First-principles data

RaSrCdSb2 in Cmc21 by HSE → calculated band gap 1.0 eV
Zr4AuGaN2 in P-6m2, (11-20) slab, 4.9 Å film by r²SCAN → average nearest-neighbor distance 2.307 Å, vertical distance between the film's topmost and bottommost nuclei 3.730 Å, minimum interatomic distance 2.070 Å
corundum-type vanadium sesquioxide in R-3c, (10-11) slab, 6.0 Å film by HISS → maximum site-projected spin moment 1.683 μ_B
HfTi4NbN6 in P4mm, neutral niobium on the titanium site (site 1 of 4), 48-atom cell by rev-vdW-DF2 → average DOS within approximately ±0.4 eV of the Fermi level 0.406 states/eV per atom
CdSn4Se5 in I4, neutral selenium vacancy (next to 1 Cd and 5 Sn), 30-atom cell by HSE → calculated largest E_g near the Fermi energy 0.396 eV, calculated highest occupied to lowest unoccupied eigenvalue gap 0.396 eV
MoWPt6Cu4 in I4/mmm by optPBE-vdW → calculated band gap 0.0 eV
Cs4FeO3 in P-1, neutral interstitial oxygen, 32-atom cell by r²SCAN → maximum host-atom displacement 0.463 Å
CdZn3S3Te in P3m1 by r²SCAN → a-axis lattice constant 3.978 Å, c-axis length 26.77 Å
CaAg2Zn2 in I4/mmm, gold dopant on a silver site, 1 in 10 by DFT-LDA → average DOS within approximately ±0.4 eV of the Fermi level 0.438 states/eV per atom
chalcopyrite ZnSiAs2 in I-42d, Br substituting for As, 1 in 16 by DFT-LDA (remark: doubtful: it includes the strain energy of another functional's geometry) → substitutional energy 1.1 eV
beta-MgMoO4 in C2/m, Cd substituting for Mg (site 2 of 2), 1 in 8 by HSE → a-axis lattice constant 10.43 Å, lattice parameter b 9.335 Å, c-axis length 7.070 Å, ⟨d⟩ from the doped site to its 6 NNs 2.252 Å, change in average atomic volume 2.244 %
Nb2Sn3S10 in C2/m, sheet, 2 layers by HISS → EA 5.6 eV
NbMoS2Se2 in C2/m by LDA (VWN) → average DOS within approximately ±0.4 eV of the Fermi level 0.556 states/eV per atom
Hf6Al2N in Fm-3m, neutral hydrogen interstitial defect, 36-atom cell by GGA-PBEsol → average DOS within approximately ±0.4 eV of the Fermi level 0.711 states/eV per atom
baddeleyite-type TaNO, (110) slab, 7.0 Å film by HSE12 → calculated band gap 3.3 eV [experimental value: bulk TaNO (P21/c): band gap = 2.5 eV (approximate value)]
Mn3Co4Al in I4/mmm, zinc dopant on an aluminum site, 1 in 4 by GGA-PBEsol → a-axis lattice constant 3.962 Å, c-axis length 11.29 Å, ⟨d⟩ from the doped site to its 8 NNs 2.473 Å, change in average atomic volume -0.239 %
La2Rh4AgAs3 in P-4m2 by GGA-PBEsol (remark: doubtful: it relaxed to a cell whose proportions differ from the given one's by over 8%) → average DOS within approximately ±0.4 eV of the Fermi level 0.556 states/eV per atom
Pb4SSe3 in Pmm2 by rVV10 → Voigt–Reuss–Hill shear modulus 26.04 GPa, isotropic Young's modulus in the Voigt–Reuss–Hill (VRH) scheme 65.79 GPa, VRH Poisson's ratio 0.263
Ga5Al3As4Sb4 in Cm, tin dopant on an antimony site (site 1 of 4), 1 in 8 by DFT-LDA (remark: doubtful) → total magnetization of the cell 0.000 μ_B, maximum site-projected spin moment 0.000 μ_B
LaPt2SnP in P4/nmm by HISS → average DOS within approximately ±0.2 eV of the Fermi level 0.419 states/eV per atom
IrZnGa4 in I4/mcm by r²SCAN → a-axis lattice constant 6.321 Å, c-axis length 9.864 Å
NbRh2Al3 in P4/mmm, (110) slab, 10.4 Å film by rev-vdW-DF2 (remark: doubtful: it includes the strain energy of another functional's geometry) → surface formation energy 2.1 J/m2
Ta5S8, molybdenum dopant on a tantalum site (site 1 of 3) in a sheet, 1 in 10 by GGA-PBEsol → workfunction 5.8 eV
HfZr2MoC4 in R3m by MACE-MPA-0 (machine-learned potential) → lowest ω_opt(Γ) (< 0 if imaginary) 74.74 cm⁻¹
Ba2Cd in I4/mmm, (110) slab, 11.9 Å film by HISS → workfunction 2.5 eV
bismuth oxytelluride in I4/mmm, hafnium dopant on a bismuth site, 1 in 10 by GGA-PBEsol → average DOS within approximately ±0.4 eV of the Fermi level 0.178 states/eV per atom
TaRu3Al2 in P4/mmm, (110) surface, 4.3 Å film by r²SCAN → workfunction 4.7 eV
L12 NbRu3, cadmium dopant on a niobium site, 1 in 8 by r²SCAN+SOC → average DOS within approximately ±0.4 eV of the Fermi level 1.114 states/eV per atom
H6AsNO4 in I-42d, carbon dopant on a nitrogen site, 1 in 4 by r²SCAN+D3(BJ)-ATM (remark: doubtful: the cell's symmetry or starting geometry may have kept it from a lower structure) → calculated largest E_g near the Fermi energy 4.643 eV, calculated highest occupied to lowest unoccupied eigenvalue gap 0.000 eV
Zr2PdAl in P4/mmm by r²SCAN+D3(BJ) → mean atomic volume 18 A^3/atom
La5Ga2 in C2/c, (001) slab, 4.3 Å film by GGA-PBEsol → average nearest-neighbor distance 3.034 Å, vertical distance between the film's topmost and bottommost nuclei 3.800 Å, minimum interatomic distance 2.911 Å
BaMg2Au in Cmcm, (001) slab, 8.4 Å film by BEEF-vdW → workfunction 3.3 eV